a-InZnO (In:Zn = 1:3), Zn atom (with a share of the trapped electrons; neighbours O at 1.88, 1.97 and 2.13 Å; nearest metal In at 2.50 Å; 1.91 Å from the defect) at an O vacancy with one H 3.4 Å away (charge -1; as H on metal; the missing O was bonded to 4 Zn; the metals nearest to the vacant site are In at 1.8 Å, Zn at 1.9 Å, Zn at 1.9 Å, Zn at 2.7 Å and Zn at 3.1 Å) by r2SCAN (remark: a learned potential made the glass; it may ionize in a larger cell; metals trap two of the electrons, and in HSE06 such forms are almost never as stable as charge +1) -> additional s electron count in the atom's sphere compared with its defect-free value 0.06